Compound, Theory, Remark, Transition level above valence band (+1/0) [eV], Transition level below conduction band (+1/0) [eV], Transition level relative to the vacuum level (+1/0) [eV], Transition level above valence band (0/-1) [eV], Transition level below conduction band (0/-1) [eV], Transition level relative to the vacuum level (0/-1) [eV]
an adatom of H on free-standing monolayer SnSe (puckered), dielectric-dependent range-separated hybrid r²SCAN, one charge is never the lowest in HSE06 (negative U); such values missed their lab check, 1.22, 0.97, -3.86, 0.94, 1.25, -4.14